Calculated properties

With r2SCAN + one-dimensional multiphonon theory with HSE06 coupling, we obtain for the complex formed by O-site N and Zn-site Mg in indium gallium zinc oxide (InGaZnO₄) in P2/m (cation-ordered structure, O site coordinated by 2 Ga + 2 Zn, average distance 1.99 Å, total magnetic moment 1 μB for q = +2 and 0 μB for q = +1, metastable configuration for q = +1) (remark: one charge is never the lowest (negative U); the pair isn't bound at some charges; such values missed their lab check badly, and real capture can be far faster) a σ_p (direct multiphonon, 300 K, q = +1) of 3.4e-20 cm².
Calculations on the complex formed by Ga-site Sn and Ga-site Mn in gallium mononitride (GaN) (total magnetic moment 4 μB for q = +1 and 5 μB for q = 0) with HSE06 + one-dimensional multiphonon theory (remark: from an extrapolated curve; such values missed their lab check badly, and real capture can be far faster) yield a σ_p (direct multiphonon, 300 K, q = 0) of 8.4e-17 cm², a σ_p (direct multiphonon, 150 K, q = 0) of 7.6e-17 cm², a σ_p (direct multiphonon, 450 K, q = 0) of 1.1e-16 cm², a C_p (300 K, direct multiphonon capture, defect charge q = 0 before capture) of 8.5e-10 cm³/s and a thermal activation energy of σ_p near 300 K, hole capture by the defect in charge state 0 of 0.01 eV.
With r2SCAN + one-dimensional multiphonon theory with HSE06 coupling, we obtain for the complex formed by a Pt substitutional and a Ge substitutional in elemental silicon (Si) (total magnetic moment 1 μB for q = +1 and 0 μB for q = 0) (remark: the spin is unsure; the pair isn't bound at some charges; the carrier changes its orbital on the way; from an extrapolated curve; such values missed their lab check badly, and real capture can be far faster) a σ_p (direct multiphonon, 300 K, q = 0) of 3.6e-15 cm².
Calculations on S on O's site next to a vacancy of O in β-Ga2O3 in C2/m (on the O site with 3 Ga neighbours at a mean 1.91 Å and the O site with 3 Ga neighbours at a mean 1.87 Å, net spin 1 μB at charge +1 and 0 μB at charge 0, in a metastable form at charge +1) with r2SCAN + one-dimensional multiphonon theory with HSE06 coupling (remark: one charge is never the lowest (negative U); the host also self-traps holes; from an extrapolated curve; near or past the s-wave limit, so it only shows fast capture; depends on where the coupling is taken; such values missed their lab check badly, and real capture can be far faster) yield a σ_p (direct multiphonon, 300 K, q = 0) of 1.3e-14 cm².
Calculations on a N interstitial defect in ordered Hf₀.₅Zr₀.₅O₂ in Pc (total magnetic moment 0 μB for q = -1 and 1 μB for q = -2) with HISS + one-dimensional multiphonon theory with HSE06 coupling (remark: one charge is never the lowest (negative U); such values missed their lab check badly, and real capture can be far faster) yield a σ_n (direct multiphonon, 300 K, q = -1) of 5.6e-22 cm².
Calculations on Si-site Rh in β-carborundum (total magnetic moment 0 μB for q = +1 and 1 μB for q = 0) with r2SCAN + one-dimensional multiphonon theory with HSE06 coupling (remark: other routes probably dominate; such values missed their lab check badly, and real capture can be far faster) yield a σ_p (direct multiphonon, 300 K, q = 0) of 2.5e-21 cm².
Calculations on the complex formed by a H interstitial defect and Al-site Hf in alpha-aluminium oxide in R3̄c (total magnetic moment 0 μB for q = 0 and 1 μB for q = -1) with HSE06 + one-dimensional multiphonon theory (remark: such values missed their lab check badly, and real capture can be far faster) yield a σ_n (direct multiphonon, 300 K, q = 0) of 8.9e-17 cm², a σ_n (direct multiphonon, 150 K, q = 0) of 1.2e-16 cm², a σ_n (direct multiphonon, 450 K, q = 0) of 8.1e-17 cm², an electron capture coefficient C_n at 300 K by direct multiphonon capture, initial charge state 0 of 1.7e-09 cm³/s and a local Arrhenius activation energy of the electron-capture cross-section σ_n at about 300 K, trap charge 0 before capture of -0.01 eV.
With r2SCAN + one-dimensional multiphonon theory with HSE06 coupling, we obtain for the complex formed by Hf-site Si and O-site C in baddeleyite-type hafnium dioxide (O site with 4 Hf ligands, mean bond length 2.20 Å, net spin moment 0 μB when the charge is 0 and 1 μB when it is -1) (remark: it has rearranged away from the named sites; one charge is never the lowest (negative U); a lower electronic state was found; one vibration describes it poorly; from an extrapolated curve; such values missed their lab check badly, and real capture can be far faster) a σ_n (direct multiphonon, 300 K, q = 0) of 7e-15 cm².
Calculations on Al-site Ir in aluminium nitride (AlN) (total magnetic moment 3 μB for q = -1 and 2 μB for q = -2) with HISS + one-dimensional multiphonon theory with HSE06 coupling (remark: the carrier changes its orbital on the way; from an extrapolated curve; such values missed their lab check badly, and real capture can be far faster) yield a σ_n (direct multiphonon, 300 K, q = -1) of 7.5e-18 cm².
Calculations on Ag on Ga's site in zinc-blende GaP in F-43m (net spin 3 μB at charge +1 and 2 μB at charge 0) with HISS + one-dimensional multiphonon theory with HSE06 coupling (remark: the spin is unsure; such values missed their lab check badly, and real capture can be far faster) yield a σ_p (direct multiphonon, 300 K, q = 0) of 2.1e-14 cm².
Calculations on O-site N in monoclinic zirconium oxide (O site, CN = 3 (Zr), d_avg = 2.09 Å, M = 0 μB (q = +3), 1 μB (q = +2), metastable at q = +3) with r2SCAN + one-dimensional multiphonon theory with HSE06 coupling (remark: one charge is never the lowest (negative U); a lower electronic state was found; the host also self-traps holes; the repulsion is overstated; such values missed their lab check badly, and real capture can be far faster) yield a σ_p (direct multiphonon, 300 K, q = +2) of 8e-23 cm².
With r2SCAN + one-dimensional multiphonon theory with HSE06 coupling, we obtain for a C self-interstitial in diamond (carbon) (total magnetic moment 0 μB for q = 0 and 1 μB for q = -1) (remark: the spin is unsure; may be a broken-symmetry spin state; such values missed their lab check badly, and real capture can be far faster) a σ_n (direct multiphonon, 300 K, q = 0) of 2e-20 cm².
Calculations on Au on Ti's site in rutile TiO2 in P42/mnm (net spin 1 μB at charge 0 and 0 μB at charge -1, in a metastable form at charge 0 and -1) with HISS + one-dimensional multiphonon theory with HSE06 coupling (remark: one charge is never the lowest (negative U); depends on the cell's size; a lower state was found; such values missed their lab check badly, and real capture can be far faster) yield a σ_n (direct multiphonon, 300 K, q = 0) of 9.8e-19 cm².
Calculations on C on O's site in wurtzite ZnO in P63mc (net spin 3 μB at charge +1 and 2 μB at charge 0) with HISS + one-dimensional multiphonon theory with HSE06 coupling (remark: one charge is never the lowest (negative U); the carrier changes its orbital on the way; from an extrapolated curve; other routes probably dominate; depends on where the coupling is taken; such values missed their lab check badly, and real capture can be far faster) yield a σ_n (direct multiphonon, 300 K, q = +1) of 1.7e-17 cm².
Calculations on La-site Ge in hexagonal lanthanum(III) oxide (total spin moment of 1 μB in the 0 charge state and 0 μB in the -1 charge state, with a metastable structure in the -1 charge state) with DD-r2SCAN + one-dimensional multiphonon theory with HSE06 coupling (remark: one charge is never the lowest (negative U); one vibration describes it poorly; depends on where the coupling is taken; such values missed their lab check badly, and real capture can be far faster) yield a σ_n (direct multiphonon, 300 K, q = 0) of 1.3e-17 cm².
Calculations on a H interstitial defect in c-boron monoarsenide (total magnetic moment 0 μB for q = +1 and 1 μB for q = 0) with HISS + one-dimensional multiphonon theory with HSE06 coupling (remark: other routes probably dominate; such values missed their lab check badly, and real capture can be far faster) yield a σ_p (direct multiphonon, 300 K, q = 0) of 4.2e-21 cm².